[PET-MAD-S 1.6 (machine-learned potential)] Ru3GeSi2 (P4/mmm): lowest zone-center optical phonon frequency (negative if imaginary) = 88.84 1/cm
[PET-OMat-S (machine-learned potential)] Fe8Co2Si (C2/m): lowest zone-center optical phonon frequency (negative if imaginary) = 134.2 1/cm
[GGA-PBEsol] Ca3NiAl3Si2 (P-62m): lowest zone-center optical phonon frequency (negative if imaginary) = 134.3 1/cm
[PET-OMAD-S (machine-learned potential)] ordered CdS0.2Se0.8 (I-4): lowest zone-center optical phonon frequency (negative if imaginary) = 45.17 1/cm
[PET-OMat-S (machine-learned potential)] Ca2Pd2In3 (C2/m): lowest zone-center optical phonon frequency (negative if imaginary) = 63.29 1/cm
[MACE-MPA-0 (machine-learned potential)] WRu6Al5 (Cmmm): lowest zone-center optical phonon frequency (negative if imaginary) = 101.2 1/cm
[GGA-PBEsol] Y3PtAl3Ge2 (P-62m): lowest zone-center optical phonon frequency (negative if imaginary) = 94.92 1/cm
[GGA-PBEsol] BaScSn (P4/nmm): lowest zone-center optical phonon frequency (negative if imaginary) = 68.94 1/cm
[GGA-PBEsol] CsZnBr3 (C2/m): lowest zone-center optical phonon frequency (negative if imaginary) = 20.71 1/cm
[GGA-PBEsol] Sc2SbS (R3m): lowest zone-center optical phonon frequency (negative if imaginary) = 126.1 1/cm
[PET-OMat-S (machine-learned potential)] CdHg2Zn2S5 (R3m): lowest zone-center optical phonon frequency (negative if imaginary) = 23.55 1/cm
[GGA-PBEsol] In3Sn (I4/mmm): lowest zone-center optical phonon frequency (negative if imaginary) = 45.42 1/cm